Calculated properties

## α-Ta2C (P-3m1), neutral H interstitial, 27-atom cell, Ta-rich
MACE-MPA-0 (machine-learned potential) results
formation energy E_f: -0.22 eV

## Al6PSb5 (Pm)
PBEsol results
directionally averaged hole effective mass (harmonic mean): 0.192 m0

## TiB (Pnma), (001) surface, 4.5 Å film
LDA results
mean nearest-neighbor separation: 1.941 Å
slab thickness between the outermost nuclei: 3.277 Å
min. internuclear distance: 1.731 Å

## rutile ruthenium dioxide(001), slab thickness = 10.8 Å
rev-vdW-DF2 results
remark: doubtful: it includes the strain energy of another functional's geometry
surface energy: 2.09 J/m^2

## ScAl2N3 (P6_3mc), Hg on the Sc site, substituted fraction x = 1/6
PBEsol results
cell length a: 3.211 Å
cell length c: 15.76 Å
average distance from the dopant site to its 4 nearest neighbors: 2.199 Å
change in average atomic volume: 0.720 %

## Ge2TiSnO6 (R3m), Hf on the Ti site, substituted fraction x = 1/4
PBE results
remark: doubtful
substitutional energy: -1.58 eV

## LiMg2 (P-3m1), Pb on the Mg site (next to 12 Mg), substituted fraction x = 1/16
PBEsol results
remark: doubtful
density of electronic states g(E) within roughly 0.4 eV on either side of the Fermi level: 0.393 states/eV per atom

## marcasite-type copper diselenide(100), slab thickness = 12.4 Å
PBE results
density of electronic states g(E) within roughly 0.2 eV on either side of the Fermi level: 0.478 states/eV per atom

## NiAl2 (Immm), (001) surface, 4.0 Å film
r2SCAN results
vacuum work function: 4.18 eV

## Ga2AlNP2 (Imm2), neutral native P interstitial, calculated in a cell of 30 atoms
PBEsol results
maximum displacement of a host atom from its unrelaxed position: 0.981 Å

## Pd3PtAl3Ge (R3)
MACE-MPA-0 (machine-learned potential) results
c44: 53.68 GPa
highest Γ-point phonon frequency of the simulation cell: 279.4 cm^-1
formation energy referenced to the R3 phases of Pd4Al3Ge and Pt4Al3Ge: -26.51 meV atom⁻¹
Voigt-Reuss-Hill Poisson ratio ν_VRH: 0.326
polycrystalline longitudinal sound velocity: 4.775 km s⁻¹
vt (polycrystal): 2.428 km s⁻¹

## ordered Rb0.4K0.6Cl(010) (C2/m), slab thickness = 10.7 Å
PBEsol results
surface energy: 0.20 J/m^2